Calculated properties

## V_O–N complex near the a-Al2O3/a-InGaZnO4 interface, 0.7 Å from interface 2 on the amorphous InGaZnO4 side
r²SCAN results
remark: one site in one model; a lower structure may be missing; the passivant doesn't stay bonded at the defect; includes a wider rearrangement of the stack; an unsure charge correction; its depth differs with its charge; not checked against measurements
passivation reaction energy referenced to N2 molecules, with the Fermi level at mid-gap of amorphous InGaZnO4 (negative = exothermic): 1.86 eV

## pristine Ru(0001), band of the rock of CH2 bonded to O and Ru (mixed with the twist of CH2 bonded to O and Ru; one mode per cell) at the reacting site after the step OMe* → H2C=O* + H* (earlier: OMe is adsorbed alone), A_cell = 1.0 nm²
GGA-PBEsol results
remark: such values missed their lab check in r2SCAN+rVV10; the product may have lower forms
ν̃_harm: 600 cm-1

## AlN, antimony-on-nitrogen substitution, charge -1, spin 1/2, about Cs symmetry, nucleus: Al with 4 N at 1.86 to 1.90 Å, 4.92 Å from the atom with the most spin, mean of 2 alike
HSE results
remark: the sign means little, as η is near 1
²⁷Al quadrupolar coupling constant: -2.41 MHz
EFG asymmetry (Vxx − Vyy)/Vzz: 0.99

## amorphous gallium-zinc oxide (2:1 Ga:Zn), Ga atom (neighbours O at 1.82, 1.83 and 1.94 Å; H at 1.60 Å; nearest metal Zn at 2.79 Å; 1.6 Å from the defect) at an O vacancy holding two H (charge 0; as two H on metals; the missing O was bonded to 2 Ga and 2 Zn; nearest metals Ga at 2.2 Å, Ga at 2.4 Å, Zn at 2.5 Å, Zn at 2.6 Å and Ga at 3.6 Å)
HSE06 on r2SCAN geometries results
remark: such values missed their lab check; a learned potential made the glass
quadrupole interaction constant C_Q of the ⁷¹Ga nucleus: 26.8 MHz
electric-field-gradient (EFG) asymmetry η: 0.47

## α-quartz GeO2 in P3_121, aluminum-on-germanium substitution, charge 0, spin 1/2, about C1 symmetry, nucleus: O with 1 Al at 1.72 Å and 1 Ge at 1.72 Å, 2.68 Å from the atom with the most spin
PBEsol on HSE06 geometries results
remark: HSE06, which gave the structure, may spread the hole too far
isotropic hyperfine interaction with the oxygen-17 nucleus: -8.50 MHz
axial component of the ¹⁷O hyperfine tensor, (A∥ − A_iso)/2: -30.6 MHz
quadrupolar coupling constant χ of oxygen-17: -4.54 MHz
Voronoi spin population of the atom: 0.202 electrons

## single interstitial Co atom in a-La2Hf2O7, defect charge +2, EF at mid-gap, mean over cells (lowest-energy site in each)
PBEsol on r2SCAN geometries results
remark: not checked against measurements; a learned potential made the glass; the glass settled further in some cells
formation energy in the Co-rich limit (bulk Co reference): 1.57 eV
incorporation energy relative to an isolated Co atom: -4.25 eV

## Si(100)-(2×1), with one H on each dimer atom, band of the C-H stretch of CH2 bonded to C and N (the 3rd highest in wavenumber of 4 such; one mode per cell) at the reacting site after the step Si-H* + Hf(NEt2)4 → Si-Hf(NEt2)3* + HNEt2, 1.2 nm² cell
rev-vdW-DF2 results
remark: not checked against measurements; the product may have lower forms
absolute IR intensity A per cell (E-field perpendicular to the surface): 1.8 km/mol

## amorphous SrTiO3 network, reaction Ti-O + H2 → Ti-H + H-O of one molecule with one Ti-O bond, at one 1.79 Å bond picked for a low transition state, with the attacked Ti bonded to 5 O, and the leaving O to 1 Ti and 3 Sr at angles of 108°, 119° and 131° to the bond, with the molecule beside it, before it reacts
r2SCAN+rVV10 results
remark: a learned potential made the glass; other bonds change too
distance between the attacked Ti and the leaving O: 1.94 Å
internuclear distance r between the target titanium and the molecule's hydrogen atom that attacks it: 2.26 Å
internuclear distance r between the attacking and transferred H atoms of the molecule: 0.76 Å
O···H distance (leaving atom to transferred atom): 2.12 Å

## H2 adsorbed on Ir(111) precovered with 2.5 (Cp) per nm², 1.61 nm² cell
rev-vdW-DF2 results
remark: this method missed its lab check on clean surfaces
adsorption energy E_ads (negative = bound): -0.11 eV

## Sb-for-Ti substitution in amorphous Ru50Ti50, mean value over the sites sampled
RPBE on r2SCAN geometries results
remark: not checked against measurements; a learned potential made the glass; only 1 site gave a value
site-substitution energy against elemental bulk Sb and Ti: 0.64 eV

## zinc-blende SiGe in F-43m, Y on Si's site, an ordered alloy, charge 0, spin 1/2, about Cs symmetry, nucleus: Si with 4 Ge at 2.38 to 2.41 Å, 5.28 Å from the atom with the most spin, mean of 2 alike
DD-PBE0 on HSE06 geometries results
remark: sensitive to the k-mesh
Voronoi spin population of the atom: 0.007 electrons

## amorphous In-Zn oxide (In:Zn = 2:1), O atom (bonded to 2 In and 1 Zn; 2.83 Å from the defect) at an O vacancy (charge 0; the missing O was bonded to 3 In and 1 Zn; nearest metals In at 1.2 Å, In at 2.2 Å, In at 2.4 Å, Zn at 2.6 Å and In at 3.6 Å)
r²SCAN results
remark: not checked against measurements; a learned potential made the glass; it may ionize in a larger cell; with the core hole its sign may differ
initial-state O 1s core-level shift (CLS) from the mean O binding energy in the defect-free film: -0.48 eV
change in the atom's initial-state O 1s binding energy on introducing the defect: 0.21 eV

## gaseous GaCl3(NMe3), name: trichloro(trimethylamine)gallium
binary-encounter-Bethe (BEB) theory on G0W0 levels//ωB97X-D3(BJ) results
remark: not checked against measurements
total electron impact ionisation cross-section at 100 eV: 22.8 Å²
total electron impact ionisation cross-section at 200 eV: 18.2 Å²
total electron impact ionisation cross-section at 500 eV: 10.9 Å²
total electron impact ionisation cross-section at 1000 eV: 6.69 Å²

## GaN, oxygen-on-nitrogen substitution paired with an interstitial hydrogen atom, net magnetization 1 μB (q = +1), 0 μB (q = 0), metastable geometry for q = 0
HISS results
remark: one charge is never the lowest (negative U); the pair isn't bound at some charges
total mass-weighted distortion ΔQ (+1/0): 2.57 amu^½ Å
largest shift in atomic position between the relaxed +1 and 0 charge states: 0.54 Å

## (CH3)3CN ligand dissociation Mo((CH3)3CN)2Cl2* → Mo((CH3)3CN)Cl2* + (CH3)3CN* on molybdenum(110) at an B precoverage of 24.0 nm⁻², lateral cell area: 1.75 nm²
optB88-vdW//rev-vdW-DF2 results
remark: the same calculation in rev-vdW-DF2 missed its lab check on clean surfaces' barriers; an adsorbed state may be short-lived; the barrier may be far too high, as the path may not begin at the reactant's lowest pose; the search may have missed a lower arrangement of the layer
transition-state energy relative to the adsorbed reactant: 2.07 eV

## rhombohedral Bi2Te3 in R-3m, interstitial manganese atom
r2SCAN+rVV10 results
remark: a lower state may be missing
unpaired electron count at charge +2: 5
Mn local moment for q = +2 (PAW sphere): 4.32 Bohr magnetons